crystal	case	method	remark	core-level Ir 4f7/2 binding energy (from the Fermi level, calibrated to one measured line) [eV]	core-level Ir 4f7/2 binding-energy shift (relative to the substrate's own line) [eV]
bare Ir(111) surface	surface Ir atom (bonded to 9 Ir, and to Co of the adsorbate; level with the adsorbate-free surface's top heavy atom) beside intact adsorbed CoCp(CO)2, adsorption density 0.98 nm⁻²	RPBE ΔSCF on r2SCAN+rVV10 geometries	its lab check passed, but had no case like this; partly dissociated, with a bond stretched by over 18%; at best metastable, as a reacted form is lower	60.37	-0.44